DFT results

Within MACE-MPA-0 (machine-learned potential), Nb6Ga2C in P4/mmm is found to have a shear modulus (Hill average) of 64.92 GPa, a Young's modulus (Hill average) of 175.3 GPa, an elastic constant C11 of 289.3 GPa, an elastic constant C12 of 131.6 GPa, an elastic constant C13 of 170.4 GPa and an elastic constant C33 of 237.1 GPa.
trigonal Re1 Se1 Te1 in P3m1 was studied in rVV10 (remark: without LO-TO splitting), where its top optical phonon equals 219 cm-1.
Within HSE06, tetragonal Al2 Ga1 P2 Sb1 in I-4m2 (2 GPa) is found to have a calculated smallest direct gap of 1.747 eV.
Within r²SCAN, tetragonal Au2 Zr1 in I4/mmm (using the NbAu2 cell parameters) (remark: without LO-TO splitting) is found to have a top optical phonon of 207 cm-1.
Within HSE06, rhombohedral Cu4 Mg1 S3 Te2 in R3m is found to have a volume of 21.3 Å³/atom.
Within r²SCAN+D3(BJ), ZnSe in P63/mmc is found to have a density of states within about 0.2 eV of the Fermi level of 0.076 states/eV per atom and an energy relative to the wurtzite structure of 306.9 meV/atom.
Within HISS, cubic Ag3 Te4 V1 in P-43m (-2% (110) biaxial strain) is found to have a volume of 33.8 Å³/atom.
Within HISS, tetragonal Al1 Cu1 Pt2 in I4/mmm is found to have a density of states within about 0.2 eV of the Fermi level of 0.177 states/eV per atom and a mean Fermi velocity of 12.80 10⁵ m/s.